First-principles data

Calculations on an O vacancy near the interface of SiO$_{2}$ on Si$_{0.75}$Ge$_{0.25}$(110) strained to Si (at a depth of 2.4 Å in amorphous SiO$_{2}$ from interface 1, 2-fold coordinated by Si) with DFT (r2SCAN) (remark: one site in one model; shallow levels aren't counted) yield an equilibrium defect charge state across the full band gap of Si$_{0.75}$Ge$_{0.25}$ of 0.00 e.